Computed values

## Sc2O2Se (I4/mmm)
PBEsol results
m_e*: 2.92 m_0